DFT results

At the r²SCAN level, Mn2 Mo1 Nb3 [P4/mmm] shows a mean spins by Hirshfeld partitioning (Mn) of 2.36 μB.